Calculated properties

crystal	space group	case	functional	ionization potential [eV]	lab value
CaMgAlPN4	Pc	(010) surface	r2SCAN meta-GGA	3.41	-
HfN2	Pa-3	(100) surface	r2SCAN meta-GGA	2.80	-
NiAs-type BaO	-	(11-24)-oriented surface	r²SCAN+rVV10	3.17	BaO (Fm-3m): ionisation energy 5 eV (photoemission threshold)
orthorhombic CdMg2S3	Fdd2	(010)-oriented surface	r2SCAN meta-GGA	6.61	-